{"compound": "aqueous [NiF2(H2O)4]", "system": "octahedral, triplet", "method": "ωB97M-V/SMD//B3LYP-D4 with no outer waters", "Ni-F bond order (Wiberg)": 0.21, "Wiberg index of the nickel–water bond": 0.14}